## PbO, sheet
GGA-PBEsol results
harmonic average of the effective mass of holes over crystal directions: 1.371 m0

## Ag$_2$SeP in R$\bar{3}$m
PET-OMat-S (machine-learned potential) results
modulus of rigidity (Hill average): 17.47 GPa
Young's modulus (Voigt–Reuss–Hill average): 49.22 GPa
single-crystal elastic constant C11: 118.1 GPa
single-crystal elastic constant C12: 70.08 GPa
single-crystal elastic constant C13: 82.15 GPa
single-crystal elastic constant C33: 104.8 GPa

## ordered Ga$_{0.75}$Al$_{0.25}$Sb in Amm2, +2% uniaxial strain along [010]
PET-MAD-S 1.6 (machine-learned potential) results
average volume per atom: 29.4 Å³/atom

## Sr2TiRuO6 in I4/m
SevenNet-l3i5 (machine-learned potential) results
average volume per atom: 12.4 Å³/atom

## InGaAsSb in Pm
GGA-PBEsol results
average volume per atom: 28.4 Å³/atom

## Sb$_2$Te$_3$ (antimony telluride), nanosheet, -1% biaxial strain in its plane
PET-MAD-S 1.6 (machine-learned potential) results
lowest optical phonon frequency at Γ (imaginary shown as negative): 47.93 cm-1

## Ba$_2$Ru$_2$N$_3$F$_3$ in Fmm2
SCAN results
remark: doubtful: it includes the strain energy of another functional's geometry
formation energy from the elements: -1.54 eV per atom

## ordered Hf$_{0.5}$Zr$_{0.5}$O$_2$ in P$\bar{4}$m2, +1.5% biaxial strain in the (001) plane, other dimensions held
PBE0@PBE results
calculated lowest direct bandgap: 6.877 eV

## AgTiS2 in C2/m
GGA-PBEsol results
formation energy from the elements: -0.96 eV per atom

## Hf$_2$ZrSi$_3$N$_8$ in P1, -1% biaxial strain in the (010) plane
optB88-vdW results
harmonic average of the effective mass of holes over crystal directions: 1.462 m0

## Ti$_6$GaBSb in P$\bar{6}$, at 12 GPa
LDA results
calculated energy gap: 0.00 eV

## ScAlN2 in P3m1, on the lattice of InAlN2
GGA-PBE results
mean NN distance: 1.990 Å
average nearest-neighbor distance at the 4-coordinate Sc site: 2.108 Å

## AuSn$_8$Sb in C222
SCAN results
remark: doubtful: it includes the strain energy of another functional's geometry
formation energy from the elements: 0.06 eV per atom

## InGa3Se2S2 in P3m1
PET-OMat-S+D3(BJ) (machine-learned potential) results
average volume per atom: 24.2 Å³/atom

## HfSn$_2$S$_6$, nanosheet
GGA-PBE results
formation energy from the elements: -0.76 eV per atom

## WMoSSe3 in P3m1, -1.6% uniaxial strain along [11-20]
GFN1-xTB (tight binding) results
calculated lowest direct bandgap: 1.075 eV

## Pd5CuSn6 in P-3m1
SevenNet-l3i5 (machine-learned potential) results
single-crystal elastic constant C44: 35.41 GPa

## Hf2ZrTi2N5 in Imm2, +0.8% biaxial strain in the (100) plane
GGA-PBE results
average volume per atom: 11.2 Å³/atom

## NiCuAl6 in P-6m2
PET-OMat-S (machine-learned potential) results
formation energy from the elements: -0.13 eV per atom

## A15 V$_3$As, +1.5% biaxial strain in the (110) plane, other dimensions held
GGA-PBE results
E$_{strained}$ − E$_{unstrained}$: 7.941 meV atom⁻¹
average in-plane normal stress (+ tensile, − compressive): 6.272 GPa

## CuPt-ordered InSb$_{0.5}$As$_{0.5}$ in R3m, +2.4% biaxial strain in the (0001) plane
GGA-PBEsol results
average volume per atom: 32.5 Å³/atom

## ordered Ge$_{0.5}$Si$_{0.5}$C in R3m
BLYP results
remark: without LO-TO splitting
highest optical phonon frequency at Γ: 765 cm-1

## Al3In in I4/mmm, +2% biaxial strain in the (001) plane
RPBE results
remark: doubtful: the k-mesh, or the interpolation on it, may be too coarse
E$_{strained}$ − E$_{unstrained}$: 2.221 meV atom⁻¹
average in-plane normal stress (+ tensile, − compressive): 1.057 GPa

## RuPt$_2$Ni$_2$Si$_4$ in P3m1
GGA-PBE results
crystallographic density D$_x$: 8.897 g/cm3
mean NN distance: 2.369 Å
lattice parameter a: 3.963 Å
c: 9.895 Å
average nearest-neighbor distance at the 8-coordinate Ru site: 2.525 Å